{"formula": "Cr3Te4 (chromium telluride)", "sg": "R-3", "xc": "PBEsol", "volume [Å³/atom]": 21.8}
{"formula": "TaTi3P4", "sg": "C2", "case": "at 16 GPa", "xc": "PET-OMat-S (machine-learned potential)", "volume [Å³/atom]": 14.2}
{"formula": "Pb3Si (lead silicide)", "sg": "Pmma", "xc": "MACE-MPA-0 (machine-learned potential)", "shear modulus (Hill average) [GPa]": 4.91, "Young's modulus (Hill average) [GPa]": 14.07, "Poisson's ratio (Hill average)": 0.432, "longitudinal speed of sound in a polycrystal [km/s]": 2.340, "transverse speed of sound in a polycrystal [km/s]": 0.810, "elastic Debye temperature [K]": 83.03}
{"formula": "YCO", "sg": "C2/m", "xc": "optPBE-vdW", "hole mass (harmonic mean over directions) [m_e]": 2.214}